DFT results

formula & symmetry & case & theory & result \\
\hline
CeO & Fm-3m & (001) surface, 12.3 Å film & DFT (r2SCAN) & density of states N(E) averaged over approximately EF ± 0.2 eV 1.563 states/eV per atom \\
MgYNiCu & F-43m & neutral Cu vacancy, 32-atom cell, from the pure elements & DFT (PBEsol) & formation enthalpy 0.3 eV \\
Ag₅PO₄Te & #129 & - & hybrid DFT (HSE06) & calculated largest energy gap near the Fermi level 1.474 eV; calculated highest occupied to lowest unoccupied eigenvalue gap 1.474 eV \\
Ag4Al3 & Cm & (010) surface, 4.4 Å film & DFT (r2SCAN) & surface energy σ 1.1 J/m^2 \\